{"formula": "a-InGaZnO4 at a low density of 4.75 g/cm³", "case": "9 O atoms (those within 4 Å of the defect) at an O vacancy (charge +2; the missing O was bonded to 1 In, 1 Ga and 1 Zn; nearest metals Zn at 2.3 Å, In at 3.3 Å, Ga at 3.3 Å and In at 3.6 Å)", "xc": "r²SCAN", "remark": "not checked against measurements; a learned potential made the glass; without the cell's charged background, about 0.2 eV higher per unit of positive charge", "mean initial-state O 1s binding-energy shift (relative to the same atoms without the defect) [eV]": 0.15}